First-principles data

## SrMgAg2Zn2 [P-3m1]
AM05 results
D(E) averaged from about 0.2 eV below to about 0.2 eV above E_F: 0.396 states/eV per atom

## tetragonal VO [P4/nmm]
PBEsol results
D(E) averaged from about 0.2 eV below to about 0.2 eV above E_F: 0.755 states/eV per atom
mean carrier speed at the Fermi energy: 3.438 10⁵ m/s

## tetragonal CaMgIn [P4/nmm], at 4 GPa
r²SCAN+SOC results
D(E) averaged from about 0.2 eV below to about 0.2 eV above E_F: 0.364 states/eV per atom

## tetragonal Sc2PN [P4/mmm], at 3 GPa
r²SCAN results
D(E) averaged from about 0.2 eV below to about 0.2 eV above E_F: 0.060 states/eV per atom

## orthorhombic CoCuTi2 [Imm2], on the lattice of CoCuAl2
r²SCAN results
D(E) averaged from about 0.2 eV below to about 0.2 eV above E_F: 0.913 states/eV per atom
mean carrier speed at the Fermi energy: 2.608 10⁵ m/s

## trigonal CoIr2Si6 [P-3m1]
PBEsol results
D(E) averaged from about 0.2 eV below to about 0.2 eV above E_F: 0.325 states/eV per atom

## tetragonal CaLuS2 [P4/mmm]
r²SCAN results
D(E) averaged from about 0.2 eV below to about 0.2 eV above E_F: 0.252 states/eV per atom
mean carrier speed at the Fermi energy: 8.768 10⁵ m/s
direction-averaged ω_p: 5.194 eV
Drude ħω_p (ab-plane component): 5.290 eV
Drude ħω_p (c-axis component): 4.995 eV
ρ × λ (directional average): 16.78 10⁻¹⁶ Ω m²

## cubic NiV [Pm-3m], on the lattice of MoV
r²SCAN results
D(E) averaged from about 0.2 eV below to about 0.2 eV above E_F: 1.085 states/eV per atom
mean carrier speed at the Fermi energy: 2.469 10⁵ m/s
spin polarization P close to the Fermi level: 23.27 %
largest single-site spin moment (m_max): 1.867 μ_B

## Ru4GeSi [P4/mmm], on the lattice of Pt4GeSi
r²SCAN-L results
D(E) averaged from about 0.2 eV below to about 0.2 eV above E_F: 1.516 states/eV per atom

## tetragonal ordered Zr0.5Hf0.5GeSb [P4mm], on the lattice of ZrNbGe2Sb2
r²SCAN results
D(E) averaged from about 0.2 eV below to about 0.2 eV above E_F: 0.307 states/eV per atom
direction-averaged ω_p: 4.588 eV
Drude ħω_p (ab-plane component): 5.337 eV
ρ × λ (directional average): 18.17 10⁻¹⁶ Ω m²
ρλ figure of merit for basal-plane transport: 13.50 10⁻¹⁶ Ω m²

## Ta2Ru [I4/mmm]
LDA results
D(E) averaged from about 0.2 eV below to about 0.2 eV above E_F: 0.861 states/eV per atom
mean carrier speed at the Fermi energy: 4.022 10⁵ m/s

## hexagonal NbRuSi [P-6m2], +3% biaxial strain in the (10-10) plane
r²SCAN results
D(E) averaged from about 0.2 eV below to about 0.2 eV above E_F: 0.562 states/eV per atom
mean carrier speed at the Fermi energy: 5.010 10⁵ m/s
energy difference ΔE with respect to the unstrained lattice: 29.44 meV per atom
mean in-plane stress σ_∥ (positive = tensile): 9.990 GPa

## tetragonal InNi2Si2 [I4/mmm]
r²SCAN results
D(E) averaged from about 0.2 eV below to about 0.2 eV above E_F: 0.457 states/eV per atom
direction-averaged ω_p: 6.476 eV
Drude ħω_p (ab-plane component): 6.516 eV
Drude ħω_p (c-axis component): 6.395 eV
ρ × λ (directional average): 8.702 10⁻¹⁶ Ω m²
ρλ figure of merit for basal-plane transport: 8.495 10⁻¹⁶ Ω m²

## tetragonal Ti2O [P42/mnm], on the lattice of Zr2O
r²SCAN results
D(E) averaged from about 0.2 eV below to about 0.2 eV above E_F: 0.893 states/eV per atom
direction-averaged ω_p: 3.043 eV
Drude ħω_p (ab-plane component): 2.946 eV
Drude ħω_p (c-axis component): 3.228 eV
ρ × λ (directional average): 14.86 10⁻¹⁶ Ω m²
ρλ figure of merit for basal-plane transport: 15.39 10⁻¹⁶ Ω m²

## alpha-Pt2Si, +3.6% shear strain between [110] and [001]
HISS results
D(E) averaged from about 0.2 eV below to about 0.2 eV above E_F: 0.194 states/eV per atom
mean carrier speed at the Fermi energy: 12.96 10⁵ m/s
energy difference ΔE with respect to the unstrained lattice: 4.492 meV per atom
shearing stress (τ): 2.677 GPa

## tetragonal Ta5Pt2 [I4/mmm]
r²SCAN+rVV10 results
D(E) averaged from about 0.2 eV below to about 0.2 eV above E_F: 0.804 states/eV per atom